Calculated properties

We ran r2SCAN-D4//ωB97X-D3(BJ) on the gas-phase dissociative ionization e⁻ + ZrCl2(NMe2)2 → ZrCl2(NMe2) + NMe2⁺ (rearranged) + 2 e⁻ (remark: not checked against measurements) and found that its thermochemical reaction threshold ΔE(0 K) is 9.59 eV.
When the surface step HCl_ads → Cl_ads + H_ads on Mo3Si(110) (Si-terminated) with 11.8 N per nm² preadsorbed (supercell area of 1.35 nm²) is calculated with r2SCAN+rVV10//rev-vdW-DF2 (remark: the same calculation in rev-vdW-DF2 missed its lab check on clean surfaces' barriers; the surface itself rearranges; the layer rearranges into a higher form than its reference, and a lower one may exist; the layer has a lower arrangement that the search missed; counts from the reactant's rearranged layer; the top may be too high, as its layer is in a higher form than the reactant's; may include a further rebuilding of the surface; the barrier may be far too high, as the top wasn't joined to the reactant; no saddle, as the path falls straight to the products), the maximum energy along the proposed path relative to the separately adsorbed products is 3.59 eV.
When Co diffusion along the Cu(111)/β-Si3N4(0001) coincidence interface (9:1 heterointerface supercell, azimuthal angle 0°, misfit strain of -0.3% and -0.3% accommodated in Si3N4) is calculated with RPBE (remark: the same calculation in r2SCAN missed its lab check; an idealized interface), the excess energy of Co on a substitutional site over the most favorable Co configuration there is 0.00 eV, the relative energy of the substitutional Co–vacancy pair on Cu sites, referenced to the most stable Co state there is 0.65 eV and the relative energy of the Co interstitial or interstitialcy, referenced to the most stable Co state there is 0.29 eV.
When the band of the Si-O stretch of OH bonded to Si (mixed with the bend of OH bonded to Si; motion of the slab's own bonds; 10 modes per cell) at the reacting site before the step O-H* + RuCpEt(CO)2 → O-Ru(C5H5)(CO)2* + C2H6 on α-cristobalite SiO2(101) with 4.9 single silanols per nm² (1.6 nm² cell) is calculated with PBEsol (remark: not checked against measurements), the IR band intensity per simulation cell (electric field along the surface normal) is 670 km/mol.
When heavily Zr-doped In2O3 (Ia-3) with 1.56% substitution on the In sublattice (4.8×10²⁰ cm⁻³) (neutral periodic dopants (6 O neighbours), undoped r2SCAN lattice, 2 site symmetry) is calculated with r²SCAN (remark: not checked against measurements; another form is close in energy, and other methods may prefer it), the ratio of linear lattice strain to dopant concentration, ε/N is 1.56 Å^3 and the calculated ΔEg from dopant-induced strain only is -0.013 eV.
When a surface F atom (bonded to Hf; accepting an H bond from O; 1.6 Å below the adsorbate-free surface's top heavy atom) beside intact adsorbed EtOH on amorphous HfO2 with 6.7 F per nm² (coverage 0.84 per nm²) is calculated with r2SCAN+rVV10 (remark: one small patch, and a learned potential made the glass; the surface is metastable, as it has a lower form; a bond of the surface opens), the d(F–Hf) is 1.98 Å and the r(H···A) as hydrogen-bond acceptor from O–H is 1.65 Å.
When the gas-phase reaction of the iridium amidinate complex Ir(Me-amd)(CO)2 with atomic oxygen to form Ir(CH3NC(CH2)NCH3)(CO)2 and OH (Me-amd: N,N'-dimethylacetamidinate) is calculated with r2SCAN-D4//ωB97X-D3(BJ) (remark: the same calculation in ωB97M-V missed its lab check on activation energies; the saddle lies below the separated products), the enthalpic barrier at 298 K from infinitely separated reactants along the triplet reaction path is -74.0 kJ/mol.
We ran optB88-vdW//rev-vdW-DF2 on Hf(HCl)NCl3* dissociation into HfNCl3* and HCl* on the Hf/N-terminated HfN(100) surface (remark: the same calculation in rev-vdW-DF2 missed its lab check; freeing the products takes more than this barrier; only an estimate, as no saddle converged; a reactant or product has no intact minimum) and found that its forward barrier Ea,fwd, referenced to the adsorbed reactant is 0.30 eV.
When an O atom (bonded to 3 In; 3.99 Å from the defect) at an O vacancy (charge +2; the missing O was bonded to 3 In and 1 Ga; nearest metals In at 2.2 Å, Ga at 2.2 Å, In at 2.3 Å, In at 2.5 Å and In at 3.3 Å) in amorphous In-Ga-O with In:Ga = 3:1 is calculated with r²SCAN (remark: not checked against measurements; a learned potential made the glass; the structure isn't a minimum in HSE06; without the cell's charged background, about 0.2 eV higher per unit of positive charge; with the core hole its sign may differ), the initial-state O 1s core-level shift (CLS) from the mean O binding energy in the defect-free film is -0.44 eV and the initial-state chemical shift of the O 1s XPS binding energy from the same atom's defect-free value is -0.12 eV.
When interstitial Ru in wurtzite gallium mononitride (#186) (charge +1, spin 1/2, about Cs symmetry, nucleus: Ga with 4 N at 1.93 to 1.95 Å, 3.93 Å from the atom with the most spin) is calculated with HSE06 (remark: this charge is never the stable one), the ⁶⁹Ga quadrupolar coupling constant CQ is -5.65 MHz, the EFG asymmetry parameter η is 0.67, the Voronoi spin population of the atom is 0.010 electrons, the net s-electron spin within the atom's projector augmented-wave sphere is 0.002 electrons, the l = 1 component of the spin population in the atom's PAW sphere is 0.005 electrons and the Nd↑ − Nd↓ in the atom's PAW sphere is 0.001 electrons.
We ran HSE06-D3(BJ) on r2SCAN+rVV10 geometries on a bilayer of GaSe-type In2SeTe (Te-In-In-Se from the bottom) on GaSe-type In2SeTe (Se-In-In-Te from the bottom) in AbbA AbbA stacking (atomic planes listed from the bottom, A/B/C for anions and a/b/c for cations) (remark: not checked against measurements; sensitive to the layer spacing, which this method didn't relax) and found that its total energy relative to the AbbA BccB-stacked bilayer is 161.95 meV per unit cell.
We ran transition-state theory with Eckart tunneling on PW6B95-D3(BJ)//ωB97X-D3(BJ) on the protonolysis reaction WO(OH)Cl3(g) + H2O(g) → WO(OH)2Cl2(g) + HCl(g) (remark: the same calculation in ωB97M-V missed its lab check on rates) and found that its log10(k∞/cm³ molecule⁻¹ s⁻¹) at 100 °C is -14.9, its log10(k∞/cm³ molecule⁻¹ s⁻¹) at 200 °C is -14.7, its log10(k∞/cm³ molecule⁻¹ s⁻¹) at 300 °C is -14.6 and its log10(k∞/cm³ molecule⁻¹ s⁻¹) at 400 °C is -14.4.
When c-C5H5(a) + O(a) → c-[CCHCHCHCH](a) + OH(a) on Pt(111) is calculated with harmonic transition-state theory on RPBE//rev-vdW-DF2, the base-10 logarithm of the per-site forward rate constant in s⁻¹ at 200 °C and unit coverages is -3.1, the base-10 logarithm of the per-site forward rate constant in s⁻¹ at 300 °C and unit coverages is -0.2, the base-10 logarithm of the per-site forward rate constant in s⁻¹ at 400 °C and unit coverages is 1.9 and the log10 of the backward rate constant in site⁻¹ s⁻¹ at 300 °C and unit coverages is 6.0.
When the reaction Si2H6* → 2 SiH3* on Si-terminated C54-TiSi2(111) precovered with 5.9 I per nm² (1.36 nm² cell) is calculated with RPBE//rev-vdW-DF2 (remark: not checked against measurements; the surface itself rearranges; the layer has a lower arrangement that the search missed), the surface reaction energy ΔE, each adsorbate in its own cell is 0.31 eV.
When interstitial Au in 2H-molybdenum(IV) telluride (#194) is calculated with DD-RSH-CAM, the distance between Au and its nearest neighbor Te in the +1 charge state is 2.54 Å, the distance between Au and its nearest neighbor Te in the 0 charge state is 2.82 Å and the distance between Au and its nearest neighbor Te in the -1 charge state is 2.82 Å.
We ran HSE06+D3(BJ) on an interstitial O defect in the near-interface region of an amorphous HfO2/monolayer MoS2 stack (0.1 Å into the monolayer MoS2 from interface 2, bonded to 3 Hf at charge +2, bonded to 3 Hf at charge -2) (remark: one site in one model; includes a wider rearrangement of the stack; the defect moves or rebonds away from this site; its depth differs with its charge; this method missed its lab check) and found that its 0/-2 transition energy above the valence-band top of single-layer MoS2 is 1.95 eV, its (0/-2) defect level below EC of 1L MoS2 is 0.17 eV, its Fermi level above the amorphous HfO2 VBM at which charge states 0 and -2 have equal formation energy is 2.85 eV and its EC − Et (0/-2, a-HfO2) is 2.70 eV.
We ran r2SCAN+rVV10 on wurtzite Al0.75Sc0.25N:O with 6.25% anion-site substitution and 2.08% of cation sites vacant for charge compensation ((0001) film, -1% biaxial strain, Al35Sc12N45O3 SQS cell, homogeneous polarization switching via the h-BN-like structure) and found that its volume per cation site at the transition state is 19.89 Å^3, its saddle-point c/a ratio is 1.416 and its calculated bandgap energy (at the transition state) is 2.27 eV.
We ran RPBE//rev-vdW-DF2 on the reaction IrCp(CO)2* → Ir(cyclo[CCHCHCHCH])(CO)2* + H* on Ir(111) precovered with 5.6 CO per nm² (supercell area of 1.61 nm²) (remark: an adsorbate's ring lies on the surface, and has nearly left its metal; the reactant is unbound in this method, so this means little) and found that its forward barrier Ea,fwd, referenced to the adsorbed reactant is 0.61 eV.
When the third transition state in the aqueous cleavage of the Si-O bond of Si(OH)3-OGe(OH)3 (a cluster model of SiGe's oxide) by H3PO4 with H3O⁺ (3 further explicit waters, etchant at 1 mol/L, its parts already together, associative path; at this point: Si-O breaks) is calculated with ωB97M-V/SMD//B3LYP-D4, the WBI of the Si–O bond to the leaving group is 0.26, the IAO net charge q(Si) of the central atom is 1.91 e and the net atomic charge of the leaving O from IAO population analysis is -0.82 e.
We ran LDA on r2SCAN+rVV10 geometries on the CoSi2(001)/Pca2_1-Hf0.5Zr0.5O2(001)/CoSi2(001) junction in short circuit with Si termination of both electrodes (8 cation planes thick, ordered alloy, fluorite-type CoSi2 strained to fit the film, abrupt single-domain model, polarization counted from cubic fluorite, with 1/2 H added for each outermost cation at its top interface, polarized away from the top interface) (remark: not checked against measurements; the electrode is strained by up to 5.1%; includes any change in the interface's reconstruction) and found that its change in total energy upon H addition to the stoichiometric interface, vs. H2 at 0 K, uncorrected is -0.60 eV per H added.
When interstitial C at the asymmetric 35.4° grain boundary (1 -4 1)/(-11 -4 5) (Σ27) in bcc W (site ranked 26 of 77 from the most stable by a learned potential, 0.78 solute atoms per nm²) is calculated with PBEsol (remark: not checked against measurements), the solute energy relative to that at its most favourable site in bulk W (negative values indicate a segregation tendency) is -1.72 eV.
We ran ωB97M-V//ωB97X-D3(BJ) on the gas-phase ligand exchange Sn(N(CH3)2)4 + BH3 → SnH(N(CH3)2)3 + BH2N(CH3)2 (remark: not checked against measurements) and found that its ΔrH(298 K) is -164.7 kJ/mol, its reaction free energy ΔG at 100 °C and 1 bar is -176.1 kJ/mol, its reaction free energy ΔG at 200 °C and 1 bar is -179.8 kJ/mol, its reaction free energy ΔG at 300 °C and 1 bar is -183.5 kJ/mol and its reaction free energy ΔG at 400 °C and 1 bar is -187.3 kJ/mol.
When a Ga atom (bonded to 5 O; 2.86 Å from the defect) at an O vacancy (charge 0; the missing O was bonded to 2 In and 2 Ga; nearest metals In at 1.7 Å, Ga at 1.7 Å, In at 2.1 Å, Ga at 2.9 Å and Ga at 3.6 Å) in amorphous In-Ga-O with In:Ga = 2:1 is calculated with LAK on r2SCAN geometries (remark: such values missed their lab check; a learned potential made the glass; includes a lasting rearrangement of the glass), the ⁷¹Ga NMR quadrupolar coupling parameter C_Q is -20.7 MHz.
We ran r2SCAN ΔSCF on r2SCAN+rVV10 geometries on a surface Cl atom (bonded to Si of the adsorbate; 3.5 Å above the adsorbate-free surface's top heavy atom) beside reacted SiH2I2 (split into ClH2ISi (with Cl from the slab, with no bond to the surface) and I (on Ge)) on Cl-terminated Si0.5Ge0.5(100)-(2×1) (one Cl per dimer atom) (coverage 0.82 × 10¹⁴ cm⁻²) (remark: its lab check passed, but had no case like this; one random arrangement of the alloy; other products may be lower) and found that its Cl 2p3/2 core-level binding energy (CLBE, from the surface's pre-adsorption vacuum level, aligned to one measured peak) is 205.24 eV.